Simulation summary

At the DFT-PBE level, LiPSe2 (Cm) shows a mean distance from the P site to its 5 nearest neighbours of 2.655 Å.